Computed values

[GGA-PBEsol] Fe6RuIr in P-6m2, superlattice with a 1 + 1 repeat: E_form = 0.0 eV/atom
[PET-OMAD-S (machine-learned potential)] MgCdHg2Se4 in Pmm2: Hill shear modulus = 13.54 GPa, VRH Young's modulus = 37.19 GPa, highest Γ-point phonon frequency of the simulation cell = 281.1 cm⁻¹, Poisson's ratio (Hill) = 0.373, longitudinal wave velocity of the polycrystalline aggregate = 3.248 km s⁻¹, polycrystalline shear wave velocity = 1.462 km s⁻¹